According to HISS, the oxygen monovacancy in the near-interface region of nitrogen-incorporated SiO₂ on the 4H-SiC polar faces (SiO₂/Si-face 4H-SiC(0001) after nitridation, within the amorphous SiO₂ layer 4.6 Å from interface 1, bonded neighbors of the site: 2 Si) (remark: one site in one model; the same calculation in HSE06 missed its lab check) has a (+2/0) charge transition level above the VBM of 4H-SiC of 0.31 eV.